{"compound": "Sr₆ScCr(BO₃)₆", "space_group": "R3̄, #148", "method": "r2SCAN+U", "VBM offset between the two spin channels [eV]": 0.54, "CBM offset between the two spin channels [eV]": 0.62}
{"compound": "CsNb(PO₄)₂", "space_group": "C2/m, #12", "method": "r²SCAN", "rate of change of the band gap with pressure [meV/GPa]": 37.2, "theoretical band gap volume deformation potential [eV]": -0.91, "theoretical derivative of the smallest direct gap with respect to ln V [eV]": -1.38, "bulk modulus B [GPa]": 24.6}
{"compound": "CuMn₂O₄ (copper manganite)", "space_group": "Imma, #74", "method": "r2SCAN+U shifted to the HSE06 gap", "long-wavelength limit of the optical refractive index n_∞": 2.53, "electronic part of the relative permittivity (ε_el)": 6.42, "refractive index at 589 nm": 3.05, "optical birefringence (λ → ∞)": 0.036, "Δn at 589 nm": 0.423, "threshold energy for direct absorption of 1 per micrometer [eV]": 2.04}
{"compound": "La2RhPd3Al4", "space_group": "P-4m2", "method": "r²SCAN", "reflectance (λ = 450 nm) [%]": 48, "reflectance (λ = 550 nm) [%]": 59, "reflectance (λ = 633 nm) [%]": 60, "reflectance (λ = 650 nm) [%]": 60}
{"compound": "YSc₃Pd₈Sn₄", "space_group": "R3̄m, #166", "method": "r²SCAN", "density of states at the Fermi level with spin-orbit coupling [per eV per atom]": 0.42}
{"compound": "CaIn₅Al", "space_group": "P4/mmm, #123", "method": "r²SCAN", "volume per atom [A^3/atom]": 25.6}
{"compound": "Li₂MgSnBr₆", "space_group": "R3, #146", "method": "r2SCAN+rVV10", "volume per atom [A^3/atom]": 26.2}
{"compound": "CaY₄Se₅", "space_group": "R3̄m, #166", "method": "HSE", "theoretical E_g [eV]": 0.00}